Simulation summary

crystal; space group; case; method; remark; result
BAs (space group F-43m) doped with C to 2.3×10²¹ cm⁻³ (6.25% substitution of As); -; neutral dopants in a periodic supercell, undoped r2SCAN lattice parameters, without SOC; r²SCAN; not checked against measurements; "Fermi level below the valence band edge 0.569 eV; Fermi level below the conduction band edge 1.942 eV"
baddeleyite-type HfO2; -; Si_Hf–Sn_Hf complex, charge +1, spin 1/2, about C1 symmetry, nucleus: Hf with 7 O at 2.02 to 2.31 Å, 2.14 Å from the atom with the most spin; DD-PBE0 on HSE06 geometries; -; net spin on the atom (in its Voronoi cell) -0.005 electrons
hexagonal Co; #194; unsupported 1.19-nm-thick nanosheet with (0001) faces, made, 6-atomic-layer slab, ordered F adsorption on the top side at a coverage of 9.6 × 10¹⁴ atoms/cm²; GGA-PBEsol; -; "height of F above the film's highest atom 1.36 Å; shortest distance from adsorbed F to Co 1.97 Å"
Sn-substituted GaAs (F-43m, 3.12% Sn occupancy on the As site, 6.9×10²⁰ cm⁻³); -; neutral dopants in a periodic supercell, undoped r2SCAN lattice parameters, without SOC; LAK on r2SCAN geometries; not checked against measurements; "Fermi level below the valence band edge (undoped host with as many holes in rigid bands) 0.222 eV; density of states at the Fermi level (undoped host with as many holes in rigid bands) 4.9e+21 per eV per cm³"
bare Al(111); -; ordered monolayer of C6H6O (R-OH → RO* + ½ H2, R = phenyl); BEEF-vdW on rev-vdW-DF2 geometries; this kind of calculation missed its lab check; packing density with the lowest energy per molecule (out of 3.63, 4.15 and 4.84) 4.15 molecules/nm²
the reaction Hf(cyclo[CCHCHCHCH])Cl3* → HfCl3* + cyclo[CCHCHCHCH]* on Si-terminated HfSi(210) (axes b < c < a); -; -; rev-vdW-DF2; "this method missed its lab check; an adsorbate's ring lies on the surface, and has nearly left its metal; the saddle has no imaginary mode on a rigid slab"; activation barrier from the adsorbed reactant 0.32 eV
V_O–N complex near the m-HfO2(001)/a-SiO2 interface; -; interface 2, 0.5 Å deep in the monoclinic HfO2; HSE; one site in one model; "net spin moment (charge state -1) 0.00 μB; length of the N atom's shortest bond, to Si (charge state -1) 1.701 Å; intrinsic atomic orbital (IAO) charge of the N atom (charge state -1) -1.04 e"
amorphous gallium zinc oxide with an atomic Ga:Zn ratio of 5:1; -; O atom (neighbours Ga at 1.80 Å (which has 4 O), Ga at 1.83 Å (4 O), Zn at 2.03 Å (5 O)), quenched structure 7, no defects, broadening of 1 eV, energy axis shifted so the ZnO peak matches experiment; r2SCAN with a full core hole; "such values missed their lab check; a learned potential made the glass"; "onset of the O K-edge absorption (where the cross-section reaches 0.25 Mb) 532.50 eV; centroid of the O K-edge absorption (over 528 to 548 eV) 539.20 eV; peak energy of the O K-edge absorption (1st of 2 peaks) 534.5 eV; peak energy of the O K-edge absorption (2nd of 2 peaks) 538.3 eV"
(2×1)-reconstructed Ge(100) surface with each dimer capped by one SH and one H and all SH on the same side of the row; -; band of the Ge-S stretch of S bonded to Ge and Mo (one mode per cell) at the reacting site after the step S-H* + MoO2Cl2 → S-MoO2Cl* + HCl, 1.3 nm² surface cell; GGA-PBEsol; the product may have lower forms; harmonic wavenumber 318 cm-1
CH3 adsorbed on Al/Sc-terminated Al3Sc(111) precovered with 2.5 (MeCp) per nm²; -; supercell area of 2.03 nm²; rev-vdW-DF2; "this method missed its lab check on clean surfaces; the surface itself rearranges; may include a further rebuilding of the surface"; adsorption energy (negative if bound) -1.91 eV
cubic Sc2O3; Ia-3; Mg on Sc's site next to Mg on Sc's site, in its lowest form at each charge; r²SCAN; "the pair may not be bound; not checked against measurements"; "relaxation volume (charge -2, Fermi level at the valence band top) -0.9 Å³; relaxation volume (charge -2, Fermi level at the conduction band bottom) -3.6 Å³; slope of the formation energy with tensile biaxial strain in the (001) plane (charge -2, Fermi level at the valence band top, minimum over orientations) 8 meV/%; slope of the formation energy with tensile biaxial strain in the (001) plane (charge -2, Fermi level at the valence band top, maximum over orientations) 16 meV/%; slope of the formation energy with tensile strain under uniaxial stress along [110] (charge -2, Fermi level at the valence band top, minimum over orientations) -2 meV/%; slope of the formation energy with tensile strain under uniaxial stress along [110] (charge -2, Fermi level at the valence band top, maximum over orientations) 13 meV/%"
amorphous In-Ga-Zn oxide (In:Ga:Zn = 1:4:1); -; "O atom (bonded to 1 In and 2 Ga; 2.60 Å from the defect) at interstitial H (charge -1; as H on metal; nearest metals In at 1.9 Å, Ga at 1.9 Å, Zn at 2.6 Å, Ga at 2.8 Å and Zn at 3.1 Å)"; LAK on r2SCAN geometries; "such values missed their lab check; a learned potential made the glass; usually not the lowest form at this charge; includes a lasting rearrangement of the glass"; quadrupole coupling C_Q of ¹⁷O 4.50 MHz
amorphous In-Ga-Zn-O (In:Ga:Zn = 4:1:1); -; "O atom (bonded to 2 In and 1 Ga; 3.31 Å from the defect) at an O vacancy (charge +2; the missing O was bonded to 2 In and 1 Ga; nearest metals In at 2.0 Å, Ga at 2.1 Å, In at 2.7 Å, Zn at 3.1 Å and Ga at 3.1 Å)"; LAK on r2SCAN geometries; "such values missed their lab check; a learned potential made the glass"; quadrupole coupling C_Q of ¹⁷O 5.60 MHz
RuF5* + AlCl2* -> RuF4* + AlCl2F* on Al/Ru-terminated RuAl (110); -; -; harmonic transition-state theory on RPBE//rev-vdW-DF2; -; "log10 of the forward rate constant in s⁻¹ (200 °C, per site at unit coverages) 7.4; log10 of the forward rate constant in s⁻¹ (300 °C, per site at unit coverages) 8.2; log10 of the forward rate constant in s⁻¹ (400 °C, per site at unit coverages) 8.8; log10 of the backward rate constant in s⁻¹ (300 °C, per site at unit coverages) -5.3"
wurtzite ZnO; -; Ag_Zn–Sn_Zn complex, +2 charge state, S = 1/2, symmetry close to C1; HSE; -; "net spin on all the Ag atoms 0.43 electrons; net spin on all the O atoms 0.55 electrons; net spin on all the Sn atoms 0.00 electrons; net spin on all the Zn atoms 0.02 electrons"
dissociation of adsorbed CH3CH2CH2C into adsorbed CH3CH2CHC and H on the Co/Si-terminated CoSi2(110) surface; -; -; harmonic transition-state theory on optB88-vdW//rev-vdW-DF2; the same calculation in rev-vdW-DF2 missed its lab check on barriers; "log10 of the forward rate constant in s⁻¹ (200 °C) 4.2; log10 of the forward rate constant in s⁻¹ (300 °C) 5.7; log10 of the forward rate constant in s⁻¹ (400 °C) 6.7; log10 of the backward rate constant in s⁻¹ (300 °C, per site at unit coverages) 6.8"